Calculated properties

| Crystal | Symmetry | Case | Method | Remark | Result |
|---|---|---|---|---|---|
| ordered Hf0.5Ti0.5Si | No. 65 | - | PBEsol | doubtful | Fermi-surface average of v_F 4.118 10⁵ m/s |
| IrLi | No. 187 | [0001], [11-20] shear strain component = +4.5% | revTPSS | doubtful | Fermi-surface average of v_F 4.842 10⁵ m/s |
| CoFePt2 | No. 47 | - | PBE | - | Fermi-surface average of v_F 3.067 10⁵ m/s; spin polarization near E_F -59.80 %; maximum site-projected spin moment 3.005 μB; Drude ħω_p (rms average over x, y and z) 6.079 eV; mean ρ_0 × λ over crystal directions 7.631 10⁻¹⁶ Ω m² |
| MoN2Ti | No. 164 | lattice parameters set to ZrMoN2 values | PBE | - | Fermi-surface average of v_F 3.206 10⁵ m/s |
| AgTi | No. 129 | lattice parameters set to TiCd values | r²SCAN | doubtful | Fermi-surface average of v_F 2.475 10⁵ m/s |
| L12 PtNi3 | Pm-3m | at 4 GPa | PBEsol | doubtful | Fermi-surface average of v_F 2.275 10⁵ m/s |
| α′-Ag3In | No. 221 | at 10 GPa | LDA | - | Fermi-surface average of v_F 12.85 10⁵ m/s |
| Ge2Si | No. 139 | - | r²SCAN | - | Fermi-surface average of v_F 11.81 10⁵ m/s |